DFT results

HSE06 ΔSCF on r²SCAN geometries predicts that Y on the Zr site complexed with Sr on the Hf site in hafnium zirconate (Pc, no. 7) (polar orthorhombic phase, Hf and Zr in alternate (001) planes, charge -1, atom: Y with 8 O at 2.11 to 3.06 Å, part of the defect) (remark: such values missed their lab check, which had only other elements) has an Y 3d XPS chemical shift vs. Y on the Hf site (q = -1) of 0.17 eV.